First-principles data

DFT (r2SCAN) predicts that Pb5Sn3Ir4 (space group P-43m) has a computed bandgap of 0.0 eV.